First-principles data

| compound | case | method | remark | smallest pseudocubic lattice constant [Å] | b$_{pc}$ (a$_{pc}$ ≤ b$_{pc}$ ≤ c$_{pc}$) [Å] | maximum pseudocubic lattice parameter [Å] |
|---|---|---|---|---|---|---|
| polar Pca2₁ orthorhombic HfO$_{2}$ | epitaxial constraint: polar phase (101), biaxial strain 0%, orientation chosen by lowest energy for this phase | LDA | not checked against measurements | 4.977 | 4.997 | 5.182 |